{"compound": "pristine W(110)", "system": "reaction Hf(NMe2)4 → Hf(NMe2)3* + NMe2* (Hf(NMe2)4 = tetrakis(dimethylamido)hafnium) at a full inhibitor layer of (dimethylamino)dimethyl(octyl)silane (bound by SiMe2(nOct)(NMe2) → SiC11H26N* + CH3*; 1.3 per nm²), 1.48 nm² supercell", "method": "r2SCAN+rVV10", "remark": "an unconfirmed saddle; the inhibitors move aside, over an unknown barrier", "r‡(Hf–N) for the reacting atoms [angstrom]": 3.49, "r‡(N–W) for the reacting atoms [angstrom]": 2.11}